DFT results

V<sub>6</sub>MoRh (Cmmm) by r2SCAN meta-GGA => V/N 13.5 Å^3/atom
MgCd<sub>2</sub>HgSe<sub>4</sub> (Pmm2) by DFT (PBEsol) => V/N 27.8 Å^3/atom
CuAl<sub>3</sub>P<sub>2</sub>Se<sub>2</sub> (P-4m2) by PET-OMat-S+D3(BJ) (machine-learned potential) => V/N 20.7 Å^3/atom
MgPb<sub>3</sub>Sn<sub>2</sub>Te<sub>6</sub> (C2/m), under an applied pressure of 4 GPa by r2SCAN+rVV10 => V/N 29.7 Å^3/atom